First-principles data

Formula, Case, Theory, Remark, Result
clean Co(0001), "surface Co atom (bonded to 9 Co, and to 2 Si of the adsorbate; 0.1 Å above the adsorbate-free surface's top heavy atom) beside reacted Si2H6 (split into H4Si2 (on Co) and 2 × H (on Co)), θ = 1.19 nm⁻²", RPBE ΔSCF on r2SCAN+rVV10 geometries, "its lab check passed, but had no case like this; other products may be lower; about the mean of a spin-split line", Co 2p3/2 binding energy shift relative to the substrate peak 0.02 eV
"CoSi2(111) (bare, Si-Co-Si termination)", "surface Co atom (bonded to 7 Si, and to W of the adsorbate; 0.6 Å below the adsorbate-free surface's top heavy atom) beside reacted W(CO)6 (split into C5O5W (on Co and Si) and CO (on Co)), θ = 0.91 nm⁻²", r2SCAN ΔSCF on r2SCAN+rVV10 geometries, "its lab check passed, but had no case like this; other products may be lower", Co 2p3/2 binding energy shift relative to the substrate peak -0.16 eV; initial-state term of ΔE_B(Co 2p3/2) relative to the substrate line -0.08 eV; final-state contribution to the Co 2p3/2 core-level shift relative to the substrate peak -0.08 eV